{"formula": "appearance of I⁺ from gaseous ZrI2 under electron impact (co-products: ZrI + 2 e⁻)", "xc": "B2GP-PLYP-D3(BJ)//ωB97X-D3(BJ)", "remark": "not checked against measurements; includes a large, rough spin-orbit shift; a ground state's spin is unsure", "thermodynamic threshold energy at 0 K [eV]": 14.31}
{"formula": "tetragonal (P42/nmc) ZrO2 with Nb on 12.5% of the cation sites and N on 6.25% of the anion sites", "case": "stress-free, one quasi-random Zr28Nb4O60N4 cell", "xc": "DFT (r2SCAN)", "remark": "not checked against measurements", "theoretical E_g (counting any defect levels) [eV]": 3.40}
{"formula": "ZnGaInO4", "sg": "P2/m, no. 10", "case": "substitutional phosphorus impurity at the oxygen site, cations ordered, O site, first shell of 3 In + 1 Zn with mean distance 2.12 Å, m_tot = 0 μB at q = +7 and 1 μB at q = +6, metastable (not lowest-energy) state at q = +7", "xc": "hybrid DFT (HSE06)", "remark": "it has rearranged away from the named sites; one charge is never the lowest (negative U); an unsure charge correction", "(+6/+7) CTL above the VBM [eV]": 0.60, "(+6/+7) CTL below the CBM [eV]": 2.42}
{"formula": "amorphous GaZnO_x (Ga/Zn = 1/5)", "case": "Zn atom (neighbours O at 1.88, 1.94 and 2.21 Å; nearest metal Zn at 2.80 Å; 1.83 Å from the defect) at an O vacancy (charge +1; the missing O was bonded to 1 Ga and 2 Zn; nearest metals Ga at 1.8 Å, Zn at 1.8 Å, Zn at 1.8 Å, Zn at 3.1 Å and Zn at 3.4 Å)", "xc": "HSE06 on r2SCAN geometries", "remark": "not checked against measurements; a learned potential made the glass; the isotropic part lacks core polarization; this form is never the stable one in HSE06", "⁶⁷Zn Fermi contact coupling constant [MHz]": 100, "smallest-magnitude principal component of the zinc-67 hyperfine interaction [MHz]": 92.0, "⁶⁷Zn hyperfine principal value (intermediate in magnitude) [MHz]": 94.0, "⁶⁷Zn hyperfine principal value (largest in magnitude) [MHz]": 114}
{"formula": "pristine Ru(0001)", "case": "reaction HfCp(NMe2)3 → C11H22HfN3* + H* (by C-H scission; HfCp(NMe2)3 = (cyclopentadienyl)tris(dimethylamido)hafnium) at a full inhibitor layer of trichloro(propyl)silane (bound by Si(nPr)Cl3 → SiC3H7Cl* + 2 Cl*; 1.3 per nm²), less one molecule per cell,, cell footprint 1.57 nm²", "xc": "r2SCAN+rVV10", "remark": "the inhibitors move aside, over an unknown barrier", "q_Bader of the reacting Ru atom at the transition state [e]": 0.06, "q_Bader of the reacting C atom at the transition state [e]": 0.21, "q_Bader of the reacting H atom at the transition state [e]": -0.02}
{"formula": "the Σ99 (771)[1-10] symmetric tilt grain boundary in fcc Al", "xc": "DFT (PBEsol)", "remark": "not checked against measurements", "ideal work of separation [J/m2]": 1.93}
{"formula": "gas-phase dissociation MoCl(OEt) → Mo(OEt) + Cl", "xc": "ωB97M-V//ωB97X-D3(BJ)", "remark": "not checked against measurements", "bond cleavage energy at 0 K [eV]": 4.37}
{"formula": "CH3NCH2 on the Si-terminated (110) surface of Mo3Si", "xc": "detailed balance with unit sticking on r2SCAN+rVV10//rev-vdW-DF2", "remark": "the same calculation in rev-vdW-DF2 missed its lab check on binding energies", "log₁₀ of the desorption rate coefficient in s⁻¹ at 200 °C": 0.4, "log₁₀ of the desorption rate coefficient in s⁻¹ at 300 °C": 3.5, "log₁₀ of the desorption rate coefficient in s⁻¹ at 400 °C": 5.6}
{"formula": "orthorhombic (Pca2_1) ZrO2(111) ferroelectric capacitor with Ru(0001) electrodes at zero bias", "case": "6 cation planes thick, hcp Ru strained to fit the film, abrupt single-domain model, polarization counted from cubic fluorite, planes counted from the interface that the polarization points away from", "xc": "r2SCAN+rVV10", "remark": "not checked against measurements", "avg. cation Bader charge, cation plane no. 1 [e]": 2.58, "avg. cation Bader charge, cation plane no. 2 [e]": 2.68, "avg. cation Bader charge, cation plane no. 3 [e]": 2.68, "avg. cation Bader charge, cation plane no. 4 [e]": 2.68, "avg. cation Bader charge, cation plane no. 5 [e]": 2.68, "avg. cation Bader charge, cation plane no. 6 [e]": 2.52}
{"formula": "gas-phase reaction Nb(NtBu)(OiPr)3 → Nb(NtBu)(OH)(OiPr)2 + propene", "xc": "r2SCAN-D4//PBE0-D3(BJ)", "remark": "not checked against measurements", "ΔH‡_298K for a single step [kJ/mol]": 239.9}
{"formula": "gas-phase reaction MoOF4 + Si(OH)(OSiH3)3 → MoO(OH)F3 + SiF(OSiH3)3", "case": "second reactant: a molecular model of a lone silanol; surface modeled: silica", "xc": "PBE0-D3(BJ)//ωB97X-D3(BJ)", "remark": "not checked against measurements", "reaction enthalpy ΔH_r (298 K) [kJ/mol]": -18.7}
{"formula": "alpha-Ti", "case": "monovacancy adjacent to a copper substitutional, most stable configuration on the diffusion path", "xc": "DFT (r2SCAN)", "remark": "a rival form or path lies close; the same calculation in PBEsol missed its lab check", "lowest principal elastic dipole moment (positive sign: defect expands the lattice) [eV]": -10.4, "P_2, elastic dipole tensor eigenvalue with P_1 ≤ P_2 ≤ P_3 (positive for expansion) [eV]": -8.2, "largest principal value of the elastic dipole tensor (positive for lattice expansion) [eV]": -6.6}